We ran r2SCAN ΔSCF on a Ga atom (neighbours O at 1.86, 1.92, 1.94, 2.04, 2.10 and 2.21 Å; nearest metal Ga at 2.75 Å) in amorphous InGaO_x (In/Ga = 1/1) (defect-free, quenched sample 6) (remark: not checked against measurements; a learned potential made the glass) and found that its core-electron binding energy shift ΔCEBE of Ga 2p from the Ga mean in the defect-free film is -0.26 eV.
When an O atom (bonded to 1 Ga and 2 Zn; 3.44 Å from the defect) at an O vacancy (charge 0; the missing O was bonded to 1 In and 2 Ga; nearest metals Ga at 1.6 Å, In at 1.7 Å, Ga at 2.8 Å, Ga at 3.2 Å and Ga at 3.6 Å) in amorphous In-Ga-Zn oxide (In:Ga:Zn = 2:3:1) is calculated with DFT-r2SCAN (remark: such values missed their lab check; a learned potential made the glass; includes a lasting rearrangement of the glass), the NQCC C_Q for ¹⁷O is 3.79 MHz and the electric-field-gradient (EFG) asymmetry η is 0.75.
We ran HSE06 on r2SCAN geometries on a Ga atom (bonded to 5 O; 3.70 Å from the defect) at interstitial H (charge -1; as a hydroxyl; nearest metals In at 2.1 Å, In at 2.4 Å, In at 2.4 Å, In at 2.7 Å and In at 2.8 Å) in amorphous InGaO_x (In/Ga = 2/1) (remark: such values missed their lab check; a learned potential made the glass; the structure isn't a minimum in HSE06; it may ionize in a larger cell; metals trap two of the electrons, and in HSE06 such forms are almost never as stable as charge +1) and found that its C_Q(⁷¹Ga) is -27.6 MHz.
When a Zn atom occupying a Ti lattice site in tetragonal perovskite BaTiO3 is calculated with DFT-r2SCAN (remark: the perfect host is probably unstable at 0 K), the Zn dopant offset from the lattice site at q = 0 is 0.30 Å.